DFT results

As measured, ZnSe (P63mc) has a band gap of 2.8 eV (wurtzite, 0 K, direct). According to PBE0@PBE, wurtzite zinc selenide has a theoretical E_g (direct) of 2.865 eV.
According to GGA-PBE, Ba₂H₃NS₆ in P-62m, #189 (remark: without LO-TO splitting) has a highest-frequency Γ mode without LO–TO splitting of 2570 cm⁻¹.
According to GGA-PBE, AlInO₃ in R32, #155 (ordered, space group R32, 12% unlike pairs) has an energy measured from that of the R32 ordering with an unlike-pair fraction of 75% of 8.060 meV atom⁻¹.
According to GGA-PBEsol, C40 NbSi2 in P6422 (-1.5% uniaxial strain along [1-100]) has an average strain perpendicular to the loading direction of 0.232 %.
According to GGA-PBEsol, NiCoFeMn in P3m1, #156 has a volume per atom of 10.2 Å^3/atom.
According to PBE+D3(BJ), V2S3Te in P3m1 has a density of states within about 0.2 eV of the Fermi energy of 0.607 states/eV per atom, an electron spin polarization in an energy window around E_F of -46.09 % and a highest spin moment of any atom of 0.766 Bohr magnetons.
At the GGA-PBE level, CrErB₄ in Pbam, #55 shows a volume per atom of 9.6 Å^3/atom.
At the rev-vdW-DF2 level, Ag2CuSn in Fm-3m shows a volume per atom of 18.2 Å^3/atom.
According to GGA-PBEsol, Hf₂SrPbO₆ in P4mm, #99 (remark: without LO-TO splitting) has a highest-frequency Γ mode without LO–TO splitting of 758 cm⁻¹.
According to GGA-PBEsol, α-BiLi (under 1 GPa pressure) has a lowest zone-center optical phonon frequency (negative if imaginary) of 200.5 cm⁻¹.
At the TPSS level, ReCoGe2 in P21 (remark: doubtful) shows a density of states within about 0.2 eV of the Fermi energy of 0.413 states/eV per atom.
According to GGA-PBEsol, Ge₃Si₅ in Cm, #8 (uniaxial strain ε = -1.5% along [100]) has a hole conductivity effective mass (directional harmonic mean) of 0.166 m_e, an energy difference ΔE with respect to the unstrained lattice of 2.400 meV atom⁻¹ and a uniaxial stress (tension positive) of -2.449 GPa.
At the WC level, Sn2GeSiO8 in Cmm2 (+2% biaxial strain in the (001) plane) shows a hole conductivity effective mass (directional harmonic mean) of 1.589 m_e.
In experiments on unstrained Na2Si2O5 (amorphous), the density is 2.49 g/cm³. According to GGA-PBE, sodium disilicate (Na₂Si₂O₅) in P4/mmm, #123 ((100) biaxial strain, ε = -1%) has a c-axis lattice parameter of 7.494 Å, a mass density of 3.402 g/cm3, an average nearest-neighbor distance ⟨d_NN⟩ of 1.882 Å, a shortest O–neighbor distance in the first coordination shell of 1.692 Å, a first-shell O bond distance (max.) of 1.765 Å and a strain perpendicular to the (100) plane of 1.275 %.
At the GGA-PBE level, Fe7Ni in P4/mmm shows a theoretical band gap E_g of 0.00 eV.
As measured, Al0.5In0.5N (alloy, wurtzite, P63mc) has an optical gap of 2.56 eV (film, sputtered on sapphire, degenerate n-type 10^20-10^21 cm-3, Burstein-Moss shifted). According to GW (G₀W₀@PBE), AlInN₂ in P3m1, #156 has a theoretical band gap E_g of 1.73 eV.